Calculated properties

Au2SnSb (gold tin antimonide) (space group No. 166), +0.75% biaxial strain in the (11-20) plane | optB88-vdW | density of states within about 0.2 eV of the Fermi level: 0.501 states/eV per atom | mean Fermi velocity: 9.429 10⁵ m/s | energy relative to the unstrained cell: 0.715 meV/atom | mean in-plane stress, positive in tension: 0.554 GPa